Computed values

| Crystal | Space group | Case | Theory | Result |
|---|---|---|---|---|
| monoclinic ordered In$_{0.125}$Al$_{0.875}$N | Cm, no. 8 | indium-site calcium, ordered alloy | DD-RSH-CAM | nearest-neighbor Ca-N distance (charge state +2) 2.13 Å; Ca dopant offset from the lattice site at q = +2 0.11 Å; nearest-neighbor Ca-N distance (charge state +1) 2.16 Å; Ca dopant offset from the lattice site at q = +1 0.15 Å; nearest-neighbor Ca-N distance (charge state 0) 2.16 Å; Ca dopant offset from the lattice site at q = 0 0.12 Å |
| w-AlN | - | aluminum-site calcium | r2SCAN meta-GGA | nearest-neighbor Ca-N distance (charge state 0) 2.18 Å; Ca dopant offset from the lattice site at q = 0 0.14 Å; nearest-neighbor Ca-N distance (charge state -1) 2.20 Å; Ca dopant offset from the lattice site at q = -1 0.04 Å |
| h-BN | P6$_{3}$/mmc, no. 194 | boron-site calcium | DD-RSH-CAM | nearest-neighbor Ca-N distance (charge state +1) 2.25 Å; Ca dopant offset from the lattice site at q = +1 1.39 Å; nearest-neighbor Ca-N distance (charge state 0) 2.14 Å; Ca dopant offset from the lattice site at q = 0 1.21 Å; nearest-neighbor Ca-N distance (charge state -1) 2.14 Å; Ca dopant offset from the lattice site at q = -1 1.15 Å |